Computed values

- Ga2Cs2Te5 (C2/c): PBEsol ρ_calc 4.86 g/cc, energy relative to the most stable decomposition products 22 meV atom⁻¹